DFT results

Compound	System	Functional	Result
NH₂/NH-terminated β-Si₃N₄(0001) (6.0 NH₂/nm², 6.0 NH/nm²)	etch step (*N)2(*NH)Si(CH3) + HF(g) + H2O(g) → (*N)2SiF(CH3)···*NH2 + H2O(g) (HF adding across the Si-N back bond (to *NH), with H2O as the proton's relay), A_cell = 1.50 nm²	r²SCAN+rVV10	d(Si–F) of the new bond in the product 1.81 Å; d(N–H) of the new bond in the product 1.04 Å
F-terminated Si(100)-(2×1) (one F per dimer atom)	etch step (*Ge)(*Si)(*SiF)SiF + F2(g) → (*Si)(*SiF)SiF2 + *GeF (F2 breaking the Si-Ge back bond; Ge in place of one of the site's Si neighbours), A_cell = 1.18 nm²	r²SCAN+rVV10	d(Si–F) of the new bond in the product 1.59 Å; d(Ge–F) of the new bond in the product 1.83 Å